Calculated properties

[HISS + transition-state theory with a kT/h prefactor] an In dangling bond (backed by two P and one O) near the interface of Al2O3 on In-terminated InP(001), 0.4 Å into the InP from interface 2, the lower cation-terminated (001) face of InP against Al2O3, total charge 0, reaction: In• + HCl → In-Cl + H (remark: one path at one site in one model; the dangling bond's spin starts on another atom; the released atom ends up bonded, not free; may include a change elsewhere in the stack; not checked against measurements): log10 kr (s⁻¹, ZPE-corrected, T = 125 °C) = -7.2, log10 kr (s⁻¹, ZPE-corrected, T = 400 °C) = 1.3
[HISS + transition-state theory with a kT/h prefactor] a regular Si-O bond near the interface of HfO2/SiO2 on Si(110), 1.0 Å into the amorphous SiO2 from interface 1, the upper (110) face of Si against SiO2, total charge 0, reaction: among the atoms of Si-O + H2, a step that breaks H-H and forms O-H and Si-H (remark: one path at one site in one model; a more direct path may be much lower; may include a change elsewhere in the stack; not checked against measurements): log10 kr (s⁻¹, ZPE-corrected, T = 125 °C) = 6.1, log10 kr (s⁻¹, ZPE-corrected, T = 400 °C) = 9.1